Computed values

SnY4Mg3 (space group #166) by PET-OMAD-S (machine-learned potential) (remark: without LO-TO splitting) => highest Γ-point phonon frequency 223 cm^-1